Compound; Space group; System; Theory; Remark; Result
O-precovered Ru(0001) (0.25 ML, hcp sites, 2×2); -; "C atom (in C3H7ClSi; bonded to 2 H and 2 C) of reacted Si(nPr)Cl3 (split into C3H7ClSi (on O and Ru) and 2 × Cl (on Ru)), at a coverage of 0.99/nm²"; r2SCAN ΔSCF on r2SCAN+rVV10 geometries; "not checked against measurements; other products may be lower"; "core-level C 1s binding-energy shift (relative to C bonded to 2 H and 2 C in gaseous Si(nPr)Cl3, after adding the adsorbate-free surface's work function) -1.47 eV; initial-state part of the C 1s shift (relative to C bonded to 2 H and 2 C in gaseous Si(nPr)Cl3, after adding the adsorbate-free surface's work function) 0.06 eV; final-state (screening) part of the C 1s shift (relative to C bonded to 2 H and 2 C in gaseous Si(nPr)Cl3, after adding the adsorbate-free surface's work function) -1.53 eV"
amorphous Al2O3 with 7.2 OH per nm²; -; C atom (bonded to 2 F, and to O and Al of the surface) of intact adsorbed CF2, coverage 0.90 per nm²; HSE06 ΔSCF on r2SCAN+rVV10 geometries; "not checked against measurements; one small patch, and a learned potential made the glass; the surface is metastable, as it has a lower form; at best metastable, as a reacted form is lower; a bond of the surface opens"; ΔBE(C 1s) vs. gas-phase CF₂ (reference C bonded to 2 F) -4.08 eV
pristine Mo(110); -; "C atom (bonded to H and 2 C, and to Mo of the surface; one of 4 alike) of intact adsorbed MgCp2, at a coverage of 0.89/nm²"; RPBE ΔSCF on r2SCAN+rVV10 geometries; "not checked against measurements; partly dissociated, with a bond stretched by over 18%"; core-level C 1s binding-energy shift (relative to C bonded to H, 2 C and Mg in gaseous MgCp2, after adding the adsorbate-free surface's work function) -1.63 eV
bare a-InGaZnO₄ surface; -; C atom (bonded to 3 H and Al, and to In of the surface) of intact adsorbed AlMe3, at a coverage of 0.86/nm²; r2SCAN ΔSCF on r2SCAN+rVV10 geometries; "not checked against measurements; one small patch, and a learned potential made the glass; at best metastable, as a reacted form is lower"; "C 1s core-level shift with respect to C bound to 3 H and Al in gaseous TMA 0.11 eV; initial-state contribution to ΔE_B(C 1s), referenced to the C site with one Al and 3 H neighbors in Al(CH3)3(g) 1.54 eV; final-state (screening) part of the C 1s shift (relative to C bonded to 3 H and Al in gaseous AlMe3) -1.43 eV"
pristine Ir(111); -; C atom (bonded to H and 2 C, and to 2 Ir of the surface) of intact adsorbed (1,3-cyclohexadiene)(methylcyclopentadienyl)iridium, at a coverage of 0.98/nm²; r2SCAN ΔSCF on r2SCAN+rVV10 geometries; "not checked against measurements; partly dissociated, with a bond stretched by over 18%"; "core-level C 1s binding-energy shift (relative to C bonded to H, 2 C and Ir in gaseous Ir(MeCp)(chd), 1.42, 1.43 and 2.27 Å from its heavy neighbours, after adding the adsorbate-free surface's work function) 0.29 eV; initial-state part of the C 1s shift (relative to C bonded to H, 2 C and Ir in gaseous Ir(MeCp)(chd), 1.42, 1.43 and 2.27 Å from its heavy neighbours, after adding the adsorbate-free surface's work function) 2.86 eV; final-state (screening) part of the C 1s shift (relative to C bonded to H, 2 C and Ir in gaseous Ir(MeCp)(chd), 1.42, 1.43 and 2.27 Å from its heavy neighbours, after adding the adsorbate-free surface's work function) -2.57 eV"
hydroxylated m-HfO₂(1̄11) with terminal and bridging OH coverages of 2.3 and 2.3 nm⁻²; -; "C atom (in C7H12HfNO; bonded to H, 2 C and Hf; one of 5 alike) of the adsorbed product of the step O-Hf(C5H5)(NMe2)2* + H2O → O-Hf(C5H5)(NMe2)(OH)* + HNMe2 (earlier: HfCp(NMe2)3 binds at O-H and loses NMe2 as HNMe2), at a coverage of 0.76/nm²"; r2SCAN ΔSCF on r2SCAN+rVV10 geometries; "not checked against measurements; the product may have lower forms"; "BE(C 1s) − BE(C 1s of C bonded to H, 2 C and Hf in gaseous HfCp(NMe2)3) -0.01 eV; initial-state part of the C 1s shift (relative to C bonded to H, 2 C and Hf in gaseous HfCp(NMe2)3) 0.77 eV; final-state (screening) part of the C 1s shift (relative to C bonded to H, 2 C and Hf in gaseous HfCp(NMe2)3) -0.78 eV"
Si(111) slab with every first-layer Si singly terminated by Cl; -; "C atom (in CH3; bonded to 3 H, and to Si of the surface) of reacted AlMe3 (split into C2H6AlCl (with Cl from the slab, with no bond to the surface) and CH3 (on Si)), at a coverage of 0.87/nm²"; r2SCAN ΔSCF on r2SCAN+rVV10 geometries; "not checked against measurements; other products may be lower"; "C 1s core-level shift with respect to C bound to 3 H and Al in gaseous TMA -0.23 eV; initial-state contribution to ΔE_B(C 1s), referenced to the C site with one Al and 3 H neighbors in Al(CH3)3(g) 1.91 eV; final-state (screening) part of the C 1s shift (relative to C bonded to 3 H and Al in gaseous AlMe3) -2.14 eV"
quartz (silicon dioxide); P3₂21; C–Na complex (C(O)–Naᵢ), charge -1, atom: C with 3 Si at 1.75 to 1.76 Å, part of the defect; HSE06 ΔSCF on r2SCAN geometries; such values missed their lab check; C 1s core-level binding energy shift relative to substitutional C on the Si site in charge state 0 -11.73 eV
pristine Rh(111); -; "C atom (bonded to H, C and S, and to Rh of the surface; one of 2 alike) of intact adsorbed thiophene, at a coverage of 1.01/nm²"; PBEsol ΔSCF on r2SCAN+rVV10 geometries; "not checked against measurements; at best metastable, as a reacted form is lower"; core-level C 1s binding-energy shift (relative to C bonded to H, C and S in gaseous thiophene, after adding the adsorbate-free surface's work function) -0.82 eV
pristine W(110); -; "C atom (in C2H5S; bonded to 3 H and C) of the adsorbed product of the step EtSH → SEt* + H* (EtSH dissociates at a bond to H), at a coverage of 0.88/nm²"; RPBE ΔSCF on r2SCAN+rVV10 geometries; "not checked against measurements; the product may have lower forms"; core-level C 1s binding-energy shift (relative to C bonded to 3 H and C in gaseous EtSH, after adding the adsorbate-free surface's work function) -1.08 eV
bare NiSi(010), in the setting Pnma, whose b is the shortest axis; -; "C atom (in C2H6Al; bonded to 2 H and Al, and to Si of the surface) of reacted AlMe3 (split into C2H6Al (on Ni and Si) and CH3 (on Si)), coverage 0.89 per nm²"; PBEsol ΔSCF on r2SCAN+rVV10 geometries; "not checked against measurements; the thin slab distorts; the surface is metastable, as it has a lower form; other products may be lower"; C 1s binding energy shift relative to C bonded to 3 H and Al in gas-phase trimethylaluminum, with the work function of the adsorbate-free surface added -2.24 eV
hydroxylated m-ZrO₂(1̄11) at a bridging OH coverage of 4.5 nm⁻²; -; "C atom (in C12H33HfN4; bonded to 3 H and C; one of 4 alike) of reacted Hf(NEtMe)4 (turned into C12H33HfN4 (with H from the slab, on O and Zr)), at a coverage of 0.75/nm²"; PBEsol ΔSCF on r2SCAN+rVV10 geometries; "not checked against measurements; other products may be lower"; carbon 1s core-electron binding energy shift (ΔCEBE) from the C site with 3 H and one C as bonded neighbours in an isolated TEMAH molecule -0.86 eV
TiN(111) with a mixed O/OH termination (O:OH = 2:1) filling all sites of the next N layer; -; C atom (bonded to O and 2 C, and to Ti of the surface) of intact adsorbed hexafluoroacetylacetone (enol), at a coverage of 1.08/nm²; RPBE ΔSCF on r2SCAN+rVV10 geometries; "not checked against measurements; an idealized termination; a bond of the surface opens"; core-level C 1s binding-energy shift (relative to C bonded to O and 2 C in gaseous Hhfac, 1.23, 1.43 and 1.54 Å from its heavy neighbours, after adding the adsorbate-free surface's work function) -5.21 eV
clean β-Si₃N₄(0001) surface; -; C atom (bonded to 2 O and C, and to N of the surface) of intact adsorbed acetic acid, at a coverage of 0.67/nm²; r2SCAN ΔSCF on r2SCAN+rVV10 geometries; "not checked against measurements; the surface is metastable, as it has a lower form; at best metastable, as a reacted form is lower"; "C 1s binding energy minus that of C bonded to 2 O and C in gaseous AcOH -0.66 eV; C 1s chemical shift in the initial-state approximation, referenced to carbon bonded to 2 O and one C in the free AcOH molecule 1.48 eV; C 1s BE shift due to final-state effects (ref. C bound to 2 O and C in AcOH vapour) -2.14 eV"
4H-carborundum; P6₃mc; C–H complex (Cᵢ–Hᵢ), 4H polytype, charge +1, on the C site with 4 Si at 1.88 to 1.90 Å, atom: C with 1 H at 1.09 Å, 1 C at 1.34 Å and 2 Si at 1.86 Å, part of the defect; PBEsol ΔSCF on r2SCAN geometries; "such values missed their lab check; it made C-H's shift too negative"; C 1s core-level binding energy shift relative to the average over C sites in the perfect crystal 1.18 eV
clean C54 TiSi₂(001) surface; -; "C atom (bonded to 3 H and Si; one of 2 alike) of intact adsorbed SiMe2(NMe2)2, at a coverage of 0.64/nm²"; r2SCAN ΔSCF on r2SCAN+rVV10 geometries; "not checked against measurements; the thin slab distorts; the surface is metastable, as it has a lower form; the hole is probably overscreened in this small cell"; "C 1s core-level shift (CLS) referenced to C with 3 H and one Si as neighbors in the free SiMe2(NMe2)2 molecule, with the adsorbate-free substrate's work function added -0.67 eV; final-state (screening) part of the C 1s shift (relative to C bonded to 3 H and Si in gaseous SiMe2(NMe2)2, after adding the adsorbate-free surface's work function) -1.75 eV"
clean (101̄0) surface of AlN; -; C atom (bonded to 3 H and C) of intact adsorbed EtSH, at a coverage of 1.08/nm²; r2SCAN ΔSCF on r2SCAN+rVV10 geometries; "not checked against measurements; at best metastable, as a reacted form is lower"; "C 1s ΔBE vs. C bonded to 3 H and C in EtSH gas -0.42 eV; initial-state part of the C 1s shift (relative to C bonded to 3 H and C in gaseous EtSH) 0.74 eV; final-state (screening) part of the C 1s shift (relative to C bonded to 3 H and C in gaseous EtSH) -1.16 eV"
clean (110) surface of RuAl; -; C atom (bonded to 3 F, and to Ru of the surface) of intact adsorbed CF3, at a coverage of 1.00/nm²; RPBE ΔSCF on r2SCAN+rVV10 geometries; "not checked against measurements; at best metastable, as a reacted form is lower"; C 1s binding energy shift relative to C bonded to 4 H in gas-phase CH₄, with the work function of the adsorbate-free surface added 2.84 eV
pristine Cu(111); -; "C atom (in C4FeO4; bonded to O and Fe, and to Cu of the surface; one of 2 alike) of reacted Fe(CO)5 (split into C4FeO4 (on Cu) and CO (on Cu)), at a coverage of 1.14/nm²"; RPBE ΔSCF on r2SCAN+rVV10 geometries; "not checked against measurements; other products may be lower"; core-level C 1s binding-energy shift (relative to C bonded to O and Fe in gaseous Fe(CO)5, the mean over its unlike such atoms, after adding the adsorbate-free surface's work function) -3.31 eV
(001)-oriented anatase TiO₂ after surface hydroxylation (4.7 × 10¹⁴ terminal OH groups/cm²); -; "C atom (in C6H18N3Ti; bonded to 3 H and N; one of 6 alike) of the adsorbed product of the step O-H* + Ti(NMe2)4 → O-Ti(NMe2)3* + HNMe2, at a coverage of 0.78/nm²"; HSE06 ΔSCF on r2SCAN+rVV10 geometries; "not checked against measurements; the real surface's full reconstruction is left out; the product may have lower forms"; C 1s core-electron binding energy shift ΔCEBE relative to C with 3 H and N as bonded neighbours in Ti(NMe2)4 vapour -0.24 eV